W((CH3)3CN)2(N(CH3)2) adsorbed on W(110) was studied in rev-vdW-DF2, where its nearest-neighbor distance from adsorbate W to surface W equals 2.54 Å, its d_min(C–W), adsorbate C to surface W equals 2.66 Å, its d_min(H–W), adsorbate H to surface W equals 2.16 Å, its d_min(N–W), adsorbate N to surface W equals 2.21 Å, its d_max(C-C) within the adsorbate equals 1.54 Å and its longest W-N bond length in the adsorbate equals 2.12 Å.